Calculated properties

compound  space group  system  theory  remark  result
MgGa (11-20) surface  #187  7.9-Å-thick slab  HSE12  -  computed band gap 0.00 eV
ScPd2In2  #164  -  MS-PBEl  -  computed band gap 0.00 eV
Y2Ni2Sn  -  (100) film, about 7 Å thick (on the ordered crystal's own axes), with Pt for the outermost Ni  DFT-r2SCAN  -  work function 3.13 eV
TiGeO4  #8  -  optB86b-vdW  -  computed widest gap near the Fermi level 2.502 eV; computed gap between filled and empty levels 2.502 eV
MnPd3Al4  P4/mmm  (110) surface, 10.5 Å film  HSE12  doubtful  work function 4.76 eV
Na2Sb2Se3S  #6  -  CAM-B3LYP  -  onset of strong absorption (10 per μm) 4.350 eV; reflectance at 589 nm 22.32 %; refractive index at 589 nm 2.791; extinction coefficient at 589 nm 0.000; refractive index at 193 nm 3.037; extinction coefficient at 193 nm 3.218
WTi2C2Si  #194  Sb on the Si site (SbSi), 1 in every 8 substituted  DFT-HSE06  -  density of states within about 0.4 eV of the Fermi level 0.344 states/eV per atom
Hf4CrN5  #166  neutral Cr vacancy (VCr), calculated in a cell of 40 atoms  DFT-PBEsol  doubtful  net spin moment of the cell 5.25 μB